Calculated properties

We ran DFT (PBEsol) on Ba26TmO26N in Fm-3m and found that its heat of formation is -2.55 eV per atom.

When WIr8Tl in No. 139 is calculated with r2SCAN meta-GGA, the heat of formation is -0.04 eV per atom.

We ran r2SCAN meta-GGA on Ti3SnC in No. 63 and found that its mean atomic volume is 15.4 A^3/atom.

When Ta3PdGa2C in No. 227 is calculated with r2SCAN meta-GGA, the heat of formation is -0.61 eV per atom.